First-principles data

| Formula | Space group | Functional | Result | lab value |
|---|---|---|---|---|
| cubic Sr<sub>6</sub>SnO<sub>8</sub> | Fm-3m | DFT (r2SCAN) | density ρ 4.93 g/cc; decomposition energy ΔE<sub>d</sub> (compound minus competing phases) 31 meV atom⁻¹; atomisation energy per atom 5.24 eV atom⁻¹ | - |
| trigonal BiIn<sub>2</sub>Te<sub>3</sub> | P-3m1 | r2SCAN+rVV10 | density ρ 7.23 g/cc; decomposition energy ΔE<sub>d</sub> (compound minus competing phases) 55 meV atom⁻¹; atomisation energy per atom 2.87 eV atom⁻¹; DOS at E<sub>F</sub> 0.42 per eV per atom | - |
| MgGa2Se2S2 | R-3m | r2SCAN+rVV10 | density ρ 4.07 g/cc; decomposition energy ΔE<sub>d</sub> (compound minus competing phases) -12 meV atom⁻¹; atomisation energy per atom 3.82 eV atom⁻¹ | - |
| TiMoAs2 | P-3m1 | DFT (r2SCAN) | density ρ 7.40 g/cc; decomposition energy ΔE<sub>d</sub> (compound minus competing phases) 81 meV atom⁻¹; atomisation energy per atom 4.62 eV atom⁻¹; DOS at E<sub>F</sub> 0.46 per eV per atom | - |
| PtSe2 | P-3m1 | DFT (r2SCAN) | density ρ 8.40 g/cc; decomposition energy ΔE<sub>d</sub> (compound minus competing phases) -114 meV atom⁻¹; atomisation energy per atom 4.04 eV atom⁻¹ | density = 9.53 g/cm³ |
| rhombohedral Mg<sub>2</sub>Ni<sub>3</sub>Sn<sub>2</sub> | R3m | DFT-PBEsol | density ρ 6.93 g/cc; decomposition energy ΔE<sub>d</sub> (compound minus competing phases) -20 meV atom⁻¹; DOS at E<sub>F</sub> 0.50 per eV per atom | - |
| tetragonal Sr<sub>2</sub>Nb<sub>5</sub>O<sub>9</sub> | P4/mmm | DFT-PBEsol | density ρ 6.37 g/cc; decomposition energy ΔE<sub>d</sub> (compound minus competing phases) 41 meV atom⁻¹; DOS at E<sub>F</sub> 0.17 per eV per atom | - |
| chalcopyrite LiInTe<sub>2</sub> | I-42d | r2SCAN+rVV10 | density ρ 4.79 g/cc; decomposition energy ΔE<sub>d</sub> (compound minus competing phases) -31 meV atom⁻¹; atomisation energy per atom 3.07 eV atom⁻¹ | density = 4.87 g/cm³ (tetragonal) |